r2SCAN+rVV10 gives the initially bare monoclinic HfO$_2$ ($\bar{1}$11) surface at a HF coverage of 1.5 nm⁻² (1.31 nm^2 surface supercell) a ⟨q$_{Bader}$⟩, added H, CN_O = 1 of 0.60 e and an average H-O distance for added H with 1 bonded O neighbors of 0.967 Å.
r2SCAN+rVV10 predicts that the clean p(2×2)-reconstructed Si(100) surface with asymmetric (buckled) dimers after uptake of 13.5 Br atoms/nm² (1.18 nm^2 surface supercell) (remark: a rebuilt layer, which a real surface needn't reach) has a ⟨q$_{Bader}$⟩, added Br, CN_Si = 1 of -0.67 e and an average Br-Si distance for added Br with 1 bonded Si neighbors of 2.225 Å.
r2SCAN+rVV10 gives α-quartz SiO$_2$(0001) with an initial geminal silanol density of 9.7 OH nm⁻², following HCl adsorption at 4.2 nm⁻² (1.44 nm^2 surface supercell) a mean Bader charge (added Cl held by hydrogen bonds alone) of -0.68 e.
r2SCAN+rVV10 gives α-Al$_2$O$_3$(0001) (initially bare) at a coverage of 7.3 HBr/nm² (1.37 nm^2 surface supercell) (remark: a rebuilt layer, which a real surface needn't reach) a ⟨q$_{Bader}$⟩, added H, CN_O = 1 of 0.61 e and an average H-O distance for added H with 1 bonded O neighbors of 0.975 Å.